First-principles data

ωB97X-D3(BJ) run on reactant complex of the gas-phase protolysis ZnCl2 + HN(CH3)2 → Zn(N(CH3)2)Cl + HCl, total electron spin 0 finished: interatomic distance R(Zn-Cl) for the bond cleaved during the reaction = 2.15 Å, Mayer bond order of the Zn–Cl bond broken in the reaction = 1.01, interatomic distance R(H-N) for the bond cleaved during the reaction = 1.02 Å, Mayer bond order of the H–N bond broken in the reaction = 0.96, Zn–N distance (bond formed in the reaction) = 2.10 Å, Mayer bond order of the new Zn–N bond made by the reaction = 0.42